Simulation summary

| compound | case | method | remark | result |
|---|---|---|---|---|
| am-InGaZnO4 | O atom (bonded to 3 In and 1 Ga; 2.95 Å from the defect) at interstitial H (charge -1; as a hydroxyl; nearest metals Ga at 2.5 Å, Ga at 2.7 Å, In at 2.7 Å, Zn at 2.7 Å and Ga at 2.8 Å) | HSE06 on r2SCAN geometries | such values missed their lab check; a learned potential made the glass; it may ionize in a larger cell; metals trap two of the electrons, and in HSE06 such forms are almost never as stable as charge +1; includes a lasting rearrangement of the glass | nuclear quadrupole coupling constant C_Q of ¹⁷O 1.76 MHz |
| amorphous Ga2O3 | O atom (bonded to 3 Ga at 1.86 to 1.94 Å) (the 2nd highest in coupling of 3 such), defect-free, quenched sample 2 | r2SCAN with semicore states | such values missed their lab check; a learned potential made the glass | nuclear quadrupole coupling constant C_Q of ¹⁷O 5.77 MHz |
| non-crystalline In–Ga–Zn oxide with [In]:[Ga]:[Zn] = 1:1:2 | O atom (neighbours Ga at 1.84 Å (which has 4 O), Ga at 1.85 Å (3 O), In at 2.13 Å (6 O); 2.73 Å from the defect) at an O vacancy holding one H (charge +1; as H on metal; the missing O was bonded to 2 Ga and 1 Zn; nearest metals Ga at 1.8 Å, Ga at 2.1 Å, Ga at 3.2 Å, Zn at 3.4 Å and Zn at 3.4 Å) | HSE06 on r2SCAN geometries | such values missed their lab check; a learned potential made the glass; includes a lasting rearrangement of the glass | nuclear quadrupole coupling constant C_Q of ¹⁷O 6.17 MHz; asymmetry parameter η of the electric field gradient tensor 0.21 |
| amorphous In-Ga-Zn oxide (In:Ga:Zn = 2:1:1) | O atom (bonded to 1 In, 1 Ga and 1 Zn at 1.82 to 2.06 Å), defect-free, quenched sample 7 | HSE06 on r2SCAN geometries | such values missed their lab check; a learned potential made the glass | nuclear quadrupole coupling constant C_Q of ¹⁷O 5.36 MHz |
| non-crystalline In–Ga–Zn oxide with [In]:[Ga]:[Zn] = 4:2:3 | O atom (bonded to 3 In and 1 Ga; 3.33 Å from the defect) at an O vacancy (charge 0; the missing O was bonded to 2 In and 2 Zn; nearest metals In at 1.7 Å, In at 2.2 Å, Zn at 2.2 Å, Zn at 2.6 Å and In at 3.4 Å) | r2SCAN | such values missed their lab check; a learned potential made the glass | nuclear quadrupole coupling constant C_Q of ¹⁷O 2.35 MHz; asymmetry parameter η of the electric field gradient tensor 0.42 |
| amorphous In-Ga-Zn oxide (In:Ga:Zn = 3:2:1) | O atom (bonded to 2 In and 2 Ga at 1.90 to 2.41 Å), defect-free, quenched sample 1 | LAK on r2SCAN geometries | such values missed their lab check; a learned potential made the glass | nuclear quadrupole coupling constant C_Q of ¹⁷O 3.46 MHz |
| amorphous In-Zn-O with In:Zn = 1:2 | O atom (bonded to 1 In and 2 Zn; to 2 In and 2 Zn without the defect; 2.78 Å from the defect) at an O vacancy (charge +2; the missing O was bonded to 3 In and 2 Zn; nearest metals Zn at 2.2 Å, In at 2.4 Å, In at 2.4 Å, Zn at 2.4 Å and In at 2.6 Å) | r2SCAN | such values missed their lab check; a learned potential made the glass | nuclear quadrupole coupling constant C_Q of ¹⁷O -2.51 MHz; asymmetry parameter η of the electric field gradient tensor 0.82 |
| amorphous In-Ga-O with In:Ga = 1:1 | O atom (of a hydroxyl; neighbours In at 2.18 Å (which has 6 O), In at 2.22 Å (6 O), In at 2.38 Å (7 O); H at 0.980 Å; 0.98 Å from the defect) at interstitial H (charge +1; as a hydroxyl; nearest metals In at 2.6 Å, In at 2.7 Å, In at 2.7 Å, In at 3.0 Å and Ga at 3.0 Å) | r2SCAN | such values missed their lab check; a learned potential made the glass; includes a lasting rearrangement of the glass | nuclear quadrupole coupling constant C_Q of ¹⁷O -5.42 MHz; asymmetry parameter η of the electric field gradient tensor 0.25 |
| amorphous In-Zn-O with In:Zn = 5:1 | O atom (bonded to 3 In and 1 Zn at 2.03 to 2.21 Å), defect-free, quenched sample 1 | r2SCAN | such values missed their lab check; a learned potential made the glass; the sign means little, as η is near 1 | nuclear quadrupole coupling constant C_Q of ¹⁷O 2.04 MHz; asymmetry parameter η of the electric field gradient tensor 0.91 |
| amorphous In-Zn oxide (In:Zn = 2:1) | O atom (bonded to 4 In; 3.38 Å from the defect) at interstitial H (charge +1; as a hydroxyl; nearest metals In at 2.4 Å, In at 2.7 Å, In at 2.8 Å, In at 2.9 Å and In at 3.3 Å) | r2SCAN | such values missed their lab check; a learned potential made the glass; the sign means little, as η is near 1 | nuclear quadrupole coupling constant C_Q of ¹⁷O -2.94 MHz; asymmetry parameter η of the electric field gradient tensor 0.93 |
| non-crystalline In–Ga–Zn oxide with [In]:[Ga]:[Zn] = 3:1:2 | O atom (bonded to 2 In and 1 Ga; 2.85 Å from the defect) at interstitial H (charge +1; as a hydroxyl; nearest metals Zn at 2.2 Å, Ga at 2.5 Å, Ga at 2.8 Å, Zn at 2.8 Å and In at 3.0 Å) | r2SCAN | such values missed their lab check; a learned potential made the glass | nuclear quadrupole coupling constant C_Q of ¹⁷O 4.30 MHz; asymmetry parameter η of the electric field gradient tensor 0.22 |
| amorphous In-Ga-Zn oxide (In:Ga:Zn = 1:2:1) | O atom (bonded to 2 In and 1 Ga; 2.99 Å from the defect) at an O vacancy holding one H (charge +1; as H on metal; the missing O was bonded to 2 In and 1 Ga; nearest metals In at 2.0 Å, In at 2.1 Å, Ga at 3.0 Å, In at 3.3 Å and Zn at 3.3 Å) | HSE06 on r2SCAN geometries | such values missed their lab check; a learned potential made the glass | nuclear quadrupole coupling constant C_Q of ¹⁷O 6.42 MHz |
| amorphous In-Ga-O with In:Ga = 3:1 | O atom (bonded to 4 In; to 3 In without the defect; 2.84 Å from the defect) at interstitial H (charge -1; as H on metal; nearest metals In at 1.8 Å, In at 2.0 Å, Ga at 2.4 Å, In at 2.9 Å and In at 3.5 Å) | LAK on r2SCAN geometries | such values missed their lab check; a learned potential made the glass; usually not the lowest form at this charge; includes a lasting rearrangement of the glass; the sign means little, as η is near 1 | nuclear quadrupole coupling constant C_Q of ¹⁷O -1.39 MHz |
| amorphous In-Ga-Zn oxide (In:Ga:Zn = 5:1:6) | O atom (bonded to 1 In and 3 Zn; 3.95 Å from the defect) at interstitial H (charge +1; as a hydroxyl; nearest metals Zn at 2.2 Å, Zn at 2.5 Å, In at 2.6 Å, In at 2.7 Å and Ga at 2.9 Å) | HSE06 on r2SCAN geometries | such values missed their lab check; a learned potential made the glass | nuclear quadrupole coupling constant C_Q of ¹⁷O -2.57 MHz |
| amorphous In-Ga-Zn oxide (In:Ga:Zn = 3:1:1) | O atom (bonded to 3 In and 1 Ga; 3.04 Å from the defect) at interstitial H (charge +1; as a hydroxyl; nearest metals In at 2.6 Å, In at 2.6 Å, In at 2.8 Å, In at 2.9 Å and In at 3.1 Å) | r2SCAN | such values missed their lab check; a learned potential made the glass | nuclear quadrupole coupling constant C_Q of ¹⁷O 2.75 MHz; asymmetry parameter η of the electric field gradient tensor 0.50 |
| amorphous In-Zn-O with In:Zn = 1:3 | O atom (bonded to 1 In and 3 Zn at 1.93 to 2.16 Å), defect-free, quenched sample 2 | LAK on r2SCAN geometries | such values missed their lab check; a learned potential made the glass | nuclear quadrupole coupling constant C_Q of ¹⁷O -1.70 MHz |